| Crystal | Space group | Case | Theory | Remark | A_iso(²⁹Si) [MHz] | A_dip(²⁹Si) (A∥ = A_iso + 2A_dip) [MHz] |
|---|---|---|---|---|---|---|
| c-silicon | - | complex of a substitutional Pt impurity and a substitutional S impurity, charge +1, spin 1/2, about C1 symmetry, nucleus: Si with 4 Si at 2.35 to 2.36 Å, 5.94 Å from the atom with the most spin | r²SCAN on HSE06 geometries | the isotropic part lacks core polarization | -31.0 | -4.50 |
| 4H-silicon carbide | P63mc, no. 186 | complex of antisite C on the Si sublattice and a F dopant on a C site, 4H polytype, charge 0, spin 1/2, on the hexagonal site of Si and the quasi-cubic site of C, about Cs symmetry, nucleus: Si with 4 C at 1.89 to 1.93 Å, 3.02 Å from the atom with the most spin, mean of 2 alike | r²SCAN on HSE06 geometries | the isotropic part lacks core polarization | -22.4 | -1.70 |